First-principles data

Task: estimate the r²SCAN result for vacant O site near the boundary between non-crystalline Al2O3 and non-crystalline SiO2 (0.5 Å into the amorphous Al2O3 from interface 2, at a site bonded to 3 Al) (remark: one site in one model; a metastable level in HSE06; includes a wider rearrangement of the stack; not converged with the cell's size; a lower structure may be missing; the same calculation in HSE06 missed its lab check).
Answer: E(+2/+1) − EV, with EV of amorphous Al2O3 3.11 eV